First-principles data

a-SiO2, surface OH number density = 4.1 per nm², etch step (*O)3Si(OH) + HF(g) + H2O(g) → (*O)3SiF + H2O(g) + H2O(g) (HF replacing OH, with H2O as the proton's relay), at a site where one Si atom starts bonded to O at 1.59, O at 1.61, O at 1.64, O at 1.65 Å, 1.45 nm² cell / ωB97M-V//r2SCAN+rVV10 (remark: not checked against measurements; one patch of a glass that a learned potential made; one site of one small amorphous model; the surface is metastable, as it has a lower form) / co-adsorption energy of both molecules before reaction (negative if bound) -1.21 eV / reaction energy (from the separated reactants to the separated products) -0.28 eV / reaction energy (from the separated reactants to the adsorbed products, before desorption) -0.92 eV / desorption energy of both gaseous products 0.64 eV
InGaZnO4 with an amorphous structure, O atom (bonded to 1 In and 3 Zn; 3.00 Å from the defect) at interstitial H (charge -1; as a hydroxyl; nearest metals Ga at 2.7 Å, In at 2.8 Å, In at 2.8 Å, Zn at 2.9 Å and In at 2.9 Å) / DFT-r2SCAN (remark: not checked against measurements; a learned potential made the glass; it may ionize in a larger cell; metals trap two of the electrons, and in HSE06 such forms are almost never as stable as charge +1; without the cell's charged background, about 0.2 eV higher per unit of positive charge; with the core hole its sign may differ) / initial-state O 1s binding-energy shift (relative to its element's mean in the defect-free film) -0.14 eV / initial-state O 1s binding-energy shift (relative to the same atom without the defect) -0.05 eV